Computed values

1. TiNbVN₃ in P3m1: GGA-PBE average DOS within approximately ±0.2 eV of the Fermi level 0.445 states/eV per atom
2. In₂AlAs₂Sb in Imm2: r²SCAN volume per atom 28.7 Å^3/atom
3. HgMg2SeTe2 in I-4m2: GGA-PBE bulk modulus 37 GPa
4. Ga2Al2As3Sb in Pm, on the lattice of Ga2Al2P3Sb: MACE-MPA-0 (machine-learned potential) lowest optical-branch frequency at the BZ center (negative for an imaginary mode) 56.19 cm⁻¹
5. K₂AuGaCl₆ in Fm3̄m: r²SCAN volume per atom 25.8 Å^3/atom
6. molybdenum disulfide (MoS₂), two-dimensional crystal, constrained to the MoSe₂ lattice: GGA-PBEsol VBM depth below vacuum 5.73 eV
7. ZnSnAsSb in R3m, -1% uniaxial strain along [1-100]: GGA-PBEsol average DOS within approximately ±0.2 eV of the Fermi level 0.059 states/eV per atom, energy relative to the unstrained structure 0.653 meV per atom, uniaxial stress (+ tensile, − compressive) -0.744 GPa
8. Hg4SSeTe2 in R3m: Stillinger-Weber (force field) bulk modulus 49 GPa